DFT results

compound & case & method & remark & thermodynamically stable charge state for E$_{F}$ at the GaAs valence band maximum [e] & stable charge q at the GaAs conduction-band edge Fermi level position [e] \\
\hline
Ga vacancy near the interface of Al$_{2}$O$_{3}$ on the Ga-terminated surface of GaAs(001) & 9.0 Å into the GaAs from interface 2, the lower cation-terminated (001) face of GaAs against Al2O3, at a site bonded to 4 As & HSE & one site in one model; shallow levels aren't counted; the defect moves or rebonds away from this site & 1 & -3 \\